DFT results

WC run on Fe3TiSi2 (P-3m1) (remark: doubtful: it includes the strain energy of another functional's geometry) finished: ΔE_mix vs. Pm-3m FeSi and Pm-3m FeTi = -179.0 meV/atom